Calculated properties

According to TASK, tetragonal indium arsenate (space group No. 82) has an electron effective mass of 0.60 m₀.